ωB97M-V//ωB97X-D3(BJ) run on gas-phase dissociation NbO(OMe)⁻ → NbO + OCH3⁻ (remark: not checked against measurements; a ground state's spin is unsure) finished: dissociation energy D_0 = 3.76 eV
r2SCAN meta-GGA run on a-InGaO (In:Ga = 1:2), O atom (bonded to 2 In and 1 Ga; 2.55 Å from the defect) at an O vacancy holding one H (charge -1; as H on metal; the missing O was bonded to 2 In and 2 Ga; nearest metals Ga at 1.9 Å, Ga at 2.4 Å, In at 2.5 Å, In at 2.6 Å and In at 2.7 Å) (remark: such values missed their lab check; a learned potential made the glass; metals trap two of the electrons, and in HSE06 such forms are almost never as stable as charge +1) finished: ¹⁷O quadrupolar coupling constant C_Q = 5.43 MHz, electric-field-gradient (EFG) asymmetry η = 0.33
B3LYP-D4/C-PCM run on TS2 structure on the Sc–O cleavage pathway of ScF2(H2O)-OSc(OH)2(H2O) (a molecular model of Sc2O3) reacting with HF in water, 3 further explicit waters, etchant at 1 mol/L, a path on which the metal first binds the new group; at this point: Sc-O breaks finished: Sc–O_LG distance (LG: leaving group) = 3.065 Å, modulus of the imaginary frequency ωi = 79 cm⁻¹
r²SCAN ΔSCF on r²SCAN+rVV10 geometries run on amorphous Al2O3 with a surface OH density of 7.2 nm⁻², O atom (bonded to H and C; donating an H bond to O) of intact adsorbed hexafluoroacetylacetone (enol), surface concentration Γ = 0.90 nm⁻² (remark: not checked against measurements; one small patch, and a learned potential made the glass; the surface is metastable, as it has a lower form) finished: core-level O 1s binding-energy shift (relative to O bonded to H and C in gaseous Hhfac) = -1.53 eV, initial-state part of the O 1s shift (relative to O bonded to H and C in gaseous Hhfac) = -0.27 eV, final-state (screening) part of the O 1s shift (relative to O bonded to H and C in gaseous Hhfac) = -1.26 eV
scalar-relativistic ωB97M-V run on free pair of neutral calcium and ruthenium atoms, lowest potential curve found, separated-atom asymptote set to zero (remark: not checked against measurements) finished: interaction energy at a separation of 1.2 Å = 41.01 eV, interaction energy at a separation of 1.3 Å = 24.59 eV, interaction energy at a separation of 1.4 Å = 14.14 eV, interaction energy at a separation of 1.5 Å = 7.656 eV, interaction energy at a separation of 1.6 Å = 3.826 eV, interaction energy at a separation of 1.8 Å = 0.717 eV
HSE06 (relaxed in HSE06) run on substitutional nitrogen impurity (N_O) in amorphous InGaZnO4, oxygen position formerly bound to one zinc atom at 2.16 Å and three indium atoms at 2.06, 2.21 and 2.24 Å (remark: a learned potential made the glass; not checked against measurements, and a related check on crystals missed; one site in one model; includes a lasting rearrangement of the glass) finished: effective electron correlation energy (U) = 0.49 eV
harmonic transition-state theory on r²SCAN+rVV10//rev-vdW-DF2 run on TaBr2* + NH* formation from Ta(NH)Br2* on the (10-11) plane of ε-TaN with a terminating N layer (remark: the same calculation in rev-vdW-DF2 missed its lab check on barriers; the saddle has no imaginary mode on a rigid slab) finished: log₁₀ of the forward rate constant kf (s⁻¹) at 200 °C = 0.3, log₁₀ of the forward rate constant kf (s⁻¹) at 300 °C = 2.4, log₁₀ of the forward rate constant kf (s⁻¹) at 400 °C = 3.8, log10 of the backward rate constant in site⁻¹ s⁻¹ at 300 °C and unit coverages = 7.5
HSE06 on r²SCAN geometries run on amorphous InGaZnO_x (In/Ga/Zn molar ratio 2/2/1), Ga atom (bonded to 6 O at 1.88 to 2.16 Å), non-defective cell, melt-quench realization 5 (remark: such values missed their lab check; a learned potential made the glass) finished: ⁷¹Ga quadrupole coupling C_Q (eQV_zz/h) = -25.5 MHz
r²SCAN ΔSCF run on m-HfO2(010) with TiN(001) top and bottom electrodes and 3.7 additional O atoms per nm², added C atom (bonded to 5 Ti at 2.08 to 2.13 Å; in the electrode's outer plane) at C on N's site (in the electrode's outer plane) in a stack (remark: atoms' shifts narrowly missed their lab check; one small model of the interface; the oxide's binding energies are probably too high) finished: C 1s binding energy relative to the Fermi level, calibrated to one measured line = 281.88 eV
r²SCAN on HSE06 geometries run on diamond cubic silicon, Ge-vacancy complex (Ge(Si)–V(Si)), charge -1, spin 3/2, about C3v symmetry, nucleus: Si with 3 Si at 2.35 to 2.37 Å and 1 Ge at 2.44 Å, 4.37 Å from the atom with the most spin, mean of 3 alike (remark: the ground state is unsure; the isotropic part lacks core polarization) finished: ²⁹Si Fermi contact term = -13.8 MHz, ²⁹Si anisotropic hyperfine parameter b (with A∥ = a + 2b) = -2.35 MHz
transition-state theory on rev-vdW-DF2//r²SCAN+rVV10 run on clean W(110), reaction Et2S → C4H9S* + H* (by C-H scission; Et2S = diethyl sulfide), 1.13 nm² slab cell, gas phase at 10 Pa (remark: this method missed its lab check on sticking probabilities) finished: kB T² d ln k/dT for the reaction from the adsorbed state at 250 °C = 0.50 eV, log10(k/s⁻¹) from the adsorbed state at 250 °C = 7.4, log10(k_rev/s⁻¹) at 250 °C = 1.7, log10 of the reaction probability at 250 °C = 0.0
PBEsol + non-self-consistent spin-orbit coupling on rescaled r²SCAN geometries run on Nb (space group Im-3m), free-standing 1.41 nm thick (110) film, 6 atomic layers, 300 K, current along [001] (remark: not checked against measurements) finished: ballistic-limit G/W = 30.5 G₀/nm, ballistic electrical conductance divided by cross-section area = 1.70 ×10¹⁵ S/m², area-normalized ballistic conductance relative to bulk = 0.859, relative conductivity σ/σ_bulk (constant-τ approximation, same τ for both) = 0.770